crystal; symmetry; method; result
ordered CdS0.5Se0.5; #186; GW (G0W0 from HSE06); calculated band-gap energy 2.00 eV
LaMgSi; #109; GGA-PBEsol; "mean density of states in a window of roughly ±0.2 eV centred on EF 0.833 states/eV per atom; isotropic shear modulus μ (Hill approximation) 37.32 GPa; E_Hill 93.07 GPa; second-order elastic constant C11 101.5 GPa; second-order elastic constant C12 34.06 GPa; second-order elastic constant C13 40.98 GPa"